First-principles data

HSE06 predicts that substitutional In on the Bi site ($\mathrm{In_{Bi}}$) in hexagonal Sr$_5$Ga$_5$Bi (P-6m2) (1-in-4 replacement) has a ΔE$_{sub}$ of 1.25 eV. r2SCAN+rVV10 gives a neutral F vacancy (next to 1 Al and 1 Mg) in Na2MgAlF7 (Imma) (44-atom cell) a calculated maximum bandgap in the neighbourhood of the Fermi energy of 5.266 eV and a calculated electronic gap between occupied and empty levels of 1.525 eV. r2SCAN predicts that the (110) facet of tetragonal Sc$_2$S (P4/nmm) (film thickness 10.2 Å) has an electronic DOS in a window of about ±0.2 eV centered on the Fermi energy of 0.738 states/eV per atom. TASK gives a (100)-oriented slab of RuB$_2$ (≈10 Å thick, Ru → Ir substitution at the outermost Ru sites) a work function of 5.04 eV.